DFT results

Pb5SnTe6 in C2/m, +2.25% biaxial strain in the (100) plane by PET-MAD-S 1.6 (machine-learned potential) → lowest optical phonon frequency at Γ (imaginary shown as negative) -31.34 cm⁻¹
WTe$_2$ (tungsten ditelluride) in R3m, rhombohedral, +1.5% biaxial strain in the (0001) plane by PBEsol on HSE06 bands with spin–orbit coupling → electron mobility averaged over all directions at 300 K 189.8 cm2/V·s, electron mobility (strain-plane average, 300 K) 284.6 cm2/V·s, electron mobility μ$_e$ normal to the strain plane at 300 K 0.204 cm2/V·s, 300 K hole mobility μ$_p$, avg. over crystal directions 430.8 cm2/V·s, hole mobility at 300 K averaged over directions in the strained plane 639.5 cm2/V·s, hole drift mobility perpendicular to the plane of strain (T = 300 K) 13.37 cm2/V·s
ZrTiSnS$_6$ in P3m1, trigonal by PET-OMAD-S+D3(BJ) (machine-learned potential) → heat of formation -1.23 eV atom⁻¹
Hf4AlN2Te in P-6m2 by MACE-MPA-0 (machine-learned potential) → heat of formation -1.06 eV atom⁻¹